Within r²SCAN with HSE06 band edges, Si on the vanadium site in gurimite (Ba3V2O8) is found to have a transition level above valence band (+1/0) of 0.51 eV.
Within DD-RSH-CAM, N on the Se site in TlCuThSe3 (Cmcm, orthorhombic) (crystallographic site 8f, atomic coordinates (0, 0.37, 0.57)) (remark: further charges may be stable) is found to have a transition level above valence band (0/-1) of 0.93 eV and a transition level below conduction band (0/-1) of 1.41 eV.
Within r²SCAN with HSE06 band edges, a W-on-La antisite defect in β-La2WO6 (Wyckoff position 4a (0.07, 0.08, 0.92)) (remark: further charges may be stable) is found to have a transition level above valence band (+3/+1) of 3.61 eV, a transition level below conduction band (+3/+1) of 1.13 eV, a transition level above valence band (+1/0) of 3.64 eV, a transition level below conduction band (+1/0) of 1.11 eV, a transition level above valence band (0/-2) of 3.75 eV and a transition level below conduction band (0/-2) of 0.99 eV.
Within r²SCAN with HSE06 band edges, a Nb-on-Al antisite defect in monoclinic AlNbO4 (remark: further charges may be stable) is found to have a transition level above valence band (+2/+1) of 3.80 eV, a transition level below conduction band (+2/+1) of 1.32 eV, a transition level above valence band (+1/0) of 4.33 eV, a transition level below conduction band (+1/0) of 0.78 eV, a transition level above valence band (0/-1) of 4.58 eV and a transition level below conduction band (0/-1) of 0.54 eV.
The Hf–Hf complex (Hf_Al–Hf_Al) in rhombohedral LaAlO3 (R-3c, rhombohedral) was studied in r2SCAN meta-GGA (remark: the host may rearrange around Hf_Al–Hf_Al(0); the host may rearrange around Hf_Al–Hf_Al(-1)), where its transition level above valence band (0/-1) equals 4.49 eV.
Within r²SCAN with HSE06 band edges, La on the Ba site in BaV8O21 (P-1, triclinic) (remark: further charges may be stable) is found to have a transition level above valence band (+1/0) of 2.37 eV and a transition level below conduction band (+1/0) of 0.05 eV.
Within r²SCAN+rVV10 with HSE06 band edges, a H vacancy in BaSn2O2(OH)2 (P21/m, monoclinic) (on the 2e position, fractional coordinates 0.7, 0.25, 0.78) (remark: further charges may be stable) is found to have a transition level above valence band (+1/0) of 0.59 eV, a transition level below conduction band (+1/0) of 2.06 eV, a transition level above valence band (0/-1) of 0.70 eV and a transition level below conduction band (0/-1) of 1.95 eV.
Within r²SCAN with HSE06 band edges, an O self-interstitial in LiNbO3-type LiTaO3 is found to have a transition level above valence band (+4/+3) of 0.35 eV.